DFT results

1. manganese zinc oxide (MnZnO2) (space group Pmc21), -3% biaxial strain in the (001) plane: PBE+U computed band gap 0.0 eV
2. lutetium indium oxide (LuInO3) (space group Pnma): AM05 computed band gap 2.5 eV
3. intermetallic RuGa2 (space group Fddd): HSEsol computed band gap 0.6 eV; vs measured: optical gap = 0.85 eV (298 K)
4. NbSi4C3Ge2 (space group P3m1), at 3 GPa: GFN1-xTB (tight binding) computed band gap 0.0 eV
5. rhodium iridium oxide (RhIr3O8) (space group Cmmm), +3.38% shear strain between [001] and [010]: DFT-PBEsol computed band gap 0.0 eV
6. silver cobalt oxide (space group P4/mmm), at 16 GPa: DFT (LDA) (remark: not the ground state) computed band gap 0.0 eV
7. Ni5Au7AgIn3 (space group Amm2): DFT-PBEsol computed band gap 0.0 eV
8. SnGe3Te4 (space group C2/m), -2.4% uniaxial strain along [100]: PBE0 (remark: doubtful: the k-points may have missed a band edge, or a crossing of bands) computed band gap 0.5 eV
9. Cd3S2Te (space group C2/m), +0.75% shear strain between [010] and [100]: LAK computed band gap 0.0 eV
10. Ba2SbVO6 (space group P4/mmm), spins ferromagnetic: DFT-HSE06 computed band gap 0.0 eV
11. zinc blende indium nitride: DFT-HSE06 computed band gap 0.4 eV; vs measured: band gap = 0.61 eV (zincblende, direct)
12. ordered Sn0.75Si0.25 (space group P3m1), -2.25% uniaxial strain along [0001]: DFT-PBE computed band gap 0.0 eV